DFT results

When an adsorbed Ni monomer on Au(111) stretched biaxially by 1.5% is calculated with r2SCAN+rVV10, the nearest-neighbor Au distance at the saddle point of the minimum-barrier hop is 2.43 Å, the h$_{TS}$ of the easiest hop (zero at the clean surface's outermost atom) is 1.64 Å, the Bader charge at the transition state of the lowest-barrier hop is 0.40 e and the magnitude of the adatom's Hirshfeld spin moment at the transition state of the lowest-barrier hop is 1.12 Bohr magnetons.